Simulation summary

the gas-phase dissociative electron attachment e⁻ + GeCl3(dmae) → GeCl3⁻ + dmae, dmae: 2-dimethylaminoethoxo
functional: r²SCAN-D4//ωB97X-D3(BJ)
remark: not checked against measurements
thermochemical reaction threshold ΔE(0 K): -0.39 eV

e + GeOBr₂ → O + GeBr₂+ + 2e (dissociative ionization, gas phase)
functional: ωB97M-V//ωB97X-D3(BJ)
remark: not checked against measurements
thermochemical reaction threshold ΔE(0 K): 12.88 eV

dissociative electron capture by gaseous Be(OH)₂ to form the Be(OH)⁻ anion and neutral OH
functional: r²SCAN-D4//ωB97X-D3(BJ)
remark: not checked against measurements
thermochemical reaction threshold ΔE(0 K): 5.02 eV

dissociative electron attachment to gas-phase VO₂Br yielding Br⁻ and VO₂
functional: r²SCAN-D4//ωB97X-D3(BJ)
remark: not checked against measurements
thermochemical reaction threshold ΔE(0 K): 0.54 eV

gas-phase dissociative ionization e⁻ + NbO(OMe)2 → Nb(OMe)2 + O⁺ + 2 e⁻
functional: ωB97M-V//ωB97X-D3(BJ)
remark: not checked against measurements
thermochemical reaction threshold ΔE(0 K): 20.92 eV

gas-phase negative ion formation via e⁻ + CoBr₂ → CoBr⁻ + Br
functional: B2GP-PLYP-D3(BJ)//ωB97X-D3(BJ)
remark: not checked against measurements; a ground state's spin is unsure
thermochemical reaction threshold ΔE(0 K): 2.28 eV

the gas-phase dissociative electron attachment e⁻ + C5F10O → (CF3)2CFC(O)CF2 + F⁻, parent molecule: perfluoro(3-methyl-2-butanone)
functional: r²SCAN-D4//ωB97X-D3(BJ)
remark: not checked against measurements
thermochemical reaction threshold ΔE(0 K): 1.27 eV

gas-phase negative ion formation via e⁻ + FeF₂(CO)₂ → FeF(CO)₂⁻ + F
functional: r²SCAN-D4//ωB97X-D3(BJ)
remark: not checked against measurements
thermochemical reaction threshold ΔE(0 K): 1.87 eV

dissociative electron attachment to gas-phase Nb(O)H yielding O⁻ and NbH
functional: ωB97M-V//ωB97X-D3(BJ)
remark: not checked against measurements; unsure, as CCSD(T) disagrees
thermochemical reaction threshold ΔE(0 K): 6.02 eV

the gas-phase dissociative ionization e⁻ + LaCl3(OH2) → LaCl2(OH2) + Cl⁺ + 2 e⁻
functional: r²SCAN-D4//ωB97X-D3(BJ)
remark: not checked against measurements
thermochemical reaction threshold ΔE(0 K): 18.48 eV

dissociative electron attachment to gas-phase GeCl(OH)₂ yielding Cl⁻ and Ge(OH)₂
functional: B2GP-PLYP-D3(BJ)//ωB97X-D3(BJ)
remark: not checked against measurements
thermochemical reaction threshold ΔE(0 K): -1.70 eV

gas-phase dissociative ionization e⁻ + AlMe(NHMe) → Al(NHMe) + CH3⁺ + 2 e⁻
functional: ωB97M-V//ωB97X-D3(BJ)
remark: not checked against measurements
thermochemical reaction threshold ΔE(0 K): 11.30 eV